First-principles data

## ordered KI$_{0.5}$Cl$_{0.5}$ (P4/mmm)
AM05 results
bulk modulus: 12 GPa

## Cd$_2$ZnSeTe$_2$ (Cm)
Stillinger-Weber (force field) results
bulk modulus: 51 GPa

## Zr$_2$MnRh (P4/mmm)
PBEsol results
bulk modulus: 178 GPa

## HfZr$_5$VSb$_2$ (Amm2)
PBEsol results
bulk modulus: 117 GPa

## CaCoGa4 (Cmcm)
PBEsol results
bulk modulus: 78 GPa

## HfMoN (P4/nmm)
MACE-MPA-0 (machine-learned potential) results
bulk modulus: 300 GPa

## BeV$_2$O$_6$ (C2)
PBEsol results
bulk modulus: 52 GPa

## Au$_3$TaSe$_4$ (P$\bar{4}$3m)
PBEsol results
bulk modulus: 35 GPa